First-principles data

Rh [Fm-3m], interstitial oxygen at an intrinsic stacking fault on the (111) plane by PBEsol on r²SCAN geometries (remark: not checked against measurements) => segregation energy for the most stable site in the planar fault, with negative values meaning binding 0.005 eV, E_seg at the most stable site near the fault, negative for binding -0.036 eV